First-principles data

Crystal  Space group  Case  Method  Result  expt.
tetragonal Mg₃NTe₂  P4/nmm  -  r2SCAN+rVV10  formation energy -0.9 eV per atom  -
alpha-potassium nitrate  Pnma  -  HSE06  calculated least direct gap 4.96 eV  -
tetragonal BeCu₂O₃  I4̄m2  -  HSE06  largest atomic moment 0.70 μB; magnetisation 0.00 T; lead of parallel spins over the best other order -10 meV per magnetic atom  -
orthorhombic chromium monosulfide (CrS)  Cmcm  -  HSE06  calculated band gap 1.4 eV  -
TaOsC  P3  -  r2SCAN  formation energy -0.4 eV per atom  -
monoclinic GaAsSe  Pm  -  AFQMC on cohesion (against r2SCAN)  correction by AFQMC to the cohesive energy 0.07 eV per atom  -
orthorhombic AlCo₂La  Pmmn  ISPIN = 1  r2SCAN  formation energy -0.1 eV per atom  -
rhombohedral Ni₂CoAc  R3̄m  -  r2SCAN  formation energy -0.1 eV per atom  -
trigonal Al₄Be₄C₅  P3̄m1  -  r2SCAN  net magnetic moment 0.0 μB per atom  -
tetragonal PdFeAs  P4/nmm  -  PBEsol  volume 14 Å³ per atom  -
orthorhombic AuCuGe  Pnma  -  r2SCAN  density 11.58 g/cm³; energy above competing phases 60 meV/atom; cohesive energy 3.71 eV/atom; states at Fermi level 0.29 per eV per atom  -
cubic SnNi₂O₄  Fd3̄m  -  r2SCAN+U  calculated least direct gap 1.31 eV  -
GaZrO4  P-1  -  r2SCAN  calculated least direct gap 3.11 eV  -
monoclinic RuMnNdSrO₆  P2₁  -  r2SCAN+U  density 6.64 g/cm³; energy above competing phases 15 meV/atom; states at Fermi level 0.02 per eV per atom  -
tetragonal SnSi₅  I4̄m2  -  r2SCAN  density 3.36 g/cm³; energy above competing phases 56 meV/atom; cohesive energy 4.38 eV/atom; states at Fermi level 0.10 per eV per atom  -
monoclinic ZrAlLaO₅  C2  -  r2SCAN  volume 11 Å³ per atom  -
triclinic Ca₄HfSi₄O₁₄·5H₂O  P1  -  r2SCAN+rVV10  volume 10 Å³ per atom  -
monoclinic Mn₃SiO₈  C2/m  -  r2SCAN  shear modulus 147 GPa; Young's modulus 373 GPa  -
orthorhombic RuZn₃O₅  Pmn2₁  -  r2SCAN  formation energy -1.5 eV per atom  -
monoclinic TiSbO₅C  P2₁/m  -  r2SCAN+U+rVV10  calculated band gap 0.0 eV  -
tetragonal Cu₂WV  I4/mmm  -  r2SCAN  formation energy 0.2 eV per atom  -
O1-nickel dioxide(0001)  -  ISPIN = 1  r2SCAN+rVV10  ionization potential 8.5 eV  -
monoclinic CoFeNb₂  Cm  -  r2SCAN  formation energy -0.1 eV per atom  -
TiSi  Cmcm  -  r2SCAN  density 4.28 g/cm³; cohesive energy 5.47 eV/atom; states at Fermi level 0.309 per eV per atom  TiSi (Pnma): density 4.21 g/cm³ (X-ray)
monoclinic Ba₄Sb₂O₉  P2₁/c  -  HSE06  calculated least direct gap 3.70 eV  -
monoclinic SnCoNiCuS₄  P2₁/c  -  r2SCAN+rVV10  largest atomic moment 2.13 μB; magnetisation 0.00 T; size of the spin polarisation at Fermi level 0.00 %; lead of parallel spins over the best other order -25 meV per magnetic atom  -
hexagonal Cr₂Si  P6̄2m  ISPIN = 1  r2SCAN  density 6.25 g/cm³; cohesive energy 3.83 eV/atom; states at Fermi level 0.758 per eV per atom  -
rhombohedral double perovskite OsCrSr₂O₆(101̄4)  -  -  r2SCAN+U  surface energy 1.6 J/m²  -
orthorhombic Cu₄Ti₃Ca₃  Amm2  -  r2SCAN  calculated band gap 0.0 eV  -
monoclinic Fe₁₄O₂₁·3H₂O  C2  -  r2SCAN+U+rVV10  net magnetic moment 0.0 μB per atom  -
rhombohedral Sc₂Te₂Se  R3̄m  -  r2SCAN+rVV10  calculated band gap 0.4 eV  -
cubic Sn₂RhCo₃Ti₂  Pn3̄m  -  r2SCAN  net magnetic moment 0.5 μB per atom  -